First-principles data

Within PBEsol, the (11-20) Mg2Sn2As3 surface in R3m (film 4.1 angstroms in thickness) is found to have an electron work function of 4.7 eV.
Within PBEsol, Co3PdSi4 in R3 is found to have a near-Fermi-level density of states (DOS, window half-width ≈ 0.4 eV) of 0.350 states/eV per atom.
Within PBE, the (100) TiPtSi2 surface in Pmn21 (film 7.1 angstroms in thickness) (remark: doubtful: it includes the strain energy of another functional's geometry) is found to have an E_surf of 1.8 J/m2.
Within PBEsol, the (100) yttrium niobate surface in P21 (film 10.2 angstroms in thickness) is found to have an average nearest-neighbour interatomic distance of 1.979 Å, a z_max − z_min of the slab's atomic positions of 9.566 Å and a minimum atomic pair distance r_min of 1.803 Å.
The F(O) defect (next to 1 Mg and 3 Zn) in MgZnO2 in P3m1 (8.33% F doping) was studied in PBE, where its cell length a equals 3.322 Å, its lattice parameter c equals 5.271 Å, its mean dopant–neighbour distance over the 4 closest atoms equals 2.209 Å and its relative variation of the volume per atom equals 2.852 %.
Within optB86b-vdW, Cu2Ag4GaSn in Amm2 (remark: doubtful: it includes the strain energy of another functional's geometry) is found to have a mixing enthalpy with respect to P-6m2 Cu6GaSn and P-6m2 Ag6GaSn of 50.32 meV/atom.
A 2D form of 1T-SnSSe (layer count 2) was studied in LDA (remark: doubtful), where its electron affinity χ equals 5.3 eV.
Within r2SCAN, WMo3S8 in Cm is found to have a calculated width of the largest electronic gap close to E_F of 0.907 eV and a calculated energy separation between the highest filled and lowest empty states of 0.907 eV.